DFT results

When vacancy-trapped hydrogen in hexagonal Hf (P6$_{3}$/mmc) (H next to 3 Hf) is calculated with r²SCAN+rVV10 on rescaled r²SCAN geometries, the binding energy of interstitial hydrogen to the vacancy excluding ZPE (positive for attraction) is 0.47 eV and the E$_{b}$(H–vacancy) for interstitial H (positive = bound, incl. r²SCAN ZPE) is 0.50 eV. We ran r2SCAN on borosilicate glass with four B for every 15 Si, containing one interstitial Ga atom (Fermi level at mid-gap) (remark: not checked against measurements; the glass is a bond-switching model) and found that its equilibrium charge state is 1 e.